| formula | theory | remark | log10 of an upper bound on the rate constant in cm³ molecule⁻¹ s⁻¹ (100 °C, high-pressure limit) | log10 of an upper bound on the rate constant in cm³ molecule⁻¹ s⁻¹ (200 °C, high-pressure limit) | log10 of an upper bound on the rate constant in cm³ molecule⁻¹ s⁻¹ (300 °C, high-pressure limit) | log10 of an upper bound on the rate constant in cm³ molecule⁻¹ s⁻¹ (400 °C, high-pressure limit) |
|---|---|---|---|---|---|---|
| gas-phase proton-transfer reaction Al(CH3)2Cl + CH3SH → Al(CH3S)(CH3)2 + HCl | collision-limit rate theory on CCSD(T)//ωB97X-D3(BJ) | the same calculation in ωB97M-V missed its lab check on rates; no saddle was found, and the real rate may be far lower | -18.6 | -16.9 | -15.7 | -14.9 |
| the gas-phase protolysis AlF3 + CH3CH2OH → Al(CH3CH2O)F2 + HF | collision-limit rate theory on PBE0-D3(BJ)//ωB97X-D3(BJ) | the same calculation in ωB97M-V missed its lab check on rates; no saddle was found, and the real rate may be far lower; the pair may be trapped as a complex | -14.9 | -13.8 | -13.0 | -12.5 |
| the gas-phase protolysis Ta(NH2)3F2 + NH3 → Ta(NH2)4F + HF | collision-limit rate theory on CCSD(T)//ωB97X-D3(BJ) | the same calculation in ωB97M-V missed its lab check on rates; no saddle was found, and the real rate may be far lower | -23.8 | -20.7 | -18.7 | -17.3 |
| gas-phase proton-transfer reaction NiHCl + H2 → NiH2 + HCl | collision-limit rate theory on PW6B95-D3(BJ)//ωB97X-D3(BJ) | the same calculation in ωB97M-V missed its lab check on rates; no saddle was found, and the real rate may be far lower; a ground state's spin is unsure; one step's saddle wasn't found in DFT | -28.4 | -24.2 | -21.5 | -19.6 |
| the gas-phase abstraction Al(CH3CH(CH3)O)(CH3)2 + Br → Al(CH3CH(CH2)O)(CH3)2 + HBr | collision-limit rate theory on ωB97M-V//ωB97X-D3(BJ) | no saddle was found, and the real rate may be far lower; the pair may be trapped as a complex | -18.1 | -15.9 | -14.4 | -13.4 |
| insertion WOCl4(g) + GeH2(g) → WO(GeH2Cl)Cl3(g) | collision theory for hard spheres 5 Å across | not checked against measurements; no saddle was found, and the real rate may be far lower; may be far slower at low pressure | -9.5 | -9.5 | -9.5 | -9.4 |
| gas-phase proton-transfer reaction Ti(CH3)Cl3 + HCOOH → Ti(HCOO)(CH3)Cl2 + HCl | collision-limit rate theory on r2SCAN-D4//ωB97X-D3(BJ) | the same calculation in ωB97M-V missed its lab check on rates; no saddle was found, and the real rate may be far lower; a second search found a slower path, over a saddle | -12.5 | -12.0 | -11.6 | -11.4 |
| gas-phase ligand exchange SiH(N(CH3)2)3 + AlCl3 → SiHCl(N(CH3)2)2 + Al(N(CH3)2)Cl2 | collision-limit rate theory on PBE0-D3(BJ)//ωB97X-D3(BJ) | not checked against measurements; no saddle was found, and the real rate may be far lower; the pair may be trapped as a complex; a second search found a slower path, over a saddle | -9.9 | -9.8 | -9.7 | -9.6 |